Simulation summary

DFT-PBEsol predicts that Cl at the Se position (site 3 of 4) in a sheet of Sb3GaSe4Te2 (1 in 8) (remark: doubtful) has a work function Φ of 4.5 eV.